Crystal	Space group	Case	Theory	Remark	Result
Ca₅TeSe₄	Immm	external pressure of 1 GPa	PET-MAD-S 1.6 (machine-learned potential)	-	cell volume per atom 26.9 Å3/atom
Mg₅S₂Se₂Te	R3m	-	PBEsol	-	formation energy per atom -1.19 eV atom⁻¹
Rb₂PtSe₂	Immm	+1.2% isotropic strain within the (100) plane	r2SCAN	without LO-TO splitting	maximum zone-center phonon frequency (no LO-TO splitting) 210 cm^-1
Sr₅MgS₆	C2/m	uniaxially strained by -2.4% along [010]	PBEsol	-	lowest zone-centre optic mode frequency (negative when imaginary) 95.34 cm^-1